Simulation summary

Crystal  Case  Method  Remark  Result
(110) GaAs capped with HfO2  O atom (bonded to 3 Hf at 2.06 to 2.10 Å; 4.2 Å into the amorphous HfO2 from the interface) in a stack  hybrid DFT (HSE06)  one small model of the interface  intrinsic-atomic-orbital (IAO) charge of O (ground state) -0.77 e
amorphous HfO2 with 6.7 OH per nm²  C atom (in C3H7Cl2Si; bonded to 2 H, C and Si) of reacted Si(nPr)Cl3 (split into C3H7Cl2Si (on O) and Cl (on Hf)), coverage 0.84 per nm²  r2SCAN ΔSCF on r2SCAN+rVV10 geometries  not checked against measurements; one small patch, and a learned potential made the glass; other products may be lower  core-level C 1s binding-energy shift (relative to C bonded to 2 H, C and Si in gaseous Si(nPr)Cl3) -1.72 eV; initial-state part of the C 1s shift (relative to C bonded to 2 H, C and Si in gaseous Si(nPr)Cl3) -0.90 eV; final-state (screening) part of the C 1s shift (relative to C bonded to 2 H, C and Si in gaseous Si(nPr)Cl3) -0.82 eV
polar orthorhombic (Pca21) Hf0.5Zr0.5O2  stress-free, one quasi-random Hf16Zr16O64 cell, uniform polarization reversal with the polar and spacer layers swapping roles  DFT (r2SCAN)  the same calculation in r2SCAN+rVV10 missed its lab check; another path to the same state is lower; real films switch at far lower fields  intrinsic coercive field from the path's steepest slope (forward) 14.0 MV/cm; intrinsic coercive field from the path's steepest slope (backward) 13.8 MV/cm
CNCO(ads) → CN(ads) + CO(ads) on Co(0001)  -  harmonic transition-state theory on r2SCAN+rVV10//rev-vdW-DF2  the same calculation in rev-vdW-DF2 missed its lab check on barriers  log10 of the forward rate constant in s⁻¹ (200 °C) 12.1; log10 of the forward rate constant in s⁻¹ (300 °C) 12.1; log10 of the forward rate constant in s⁻¹ (400 °C) 12.2; log10 of the backward rate constant in s⁻¹ (300 °C, per site at unit coverages) -0.5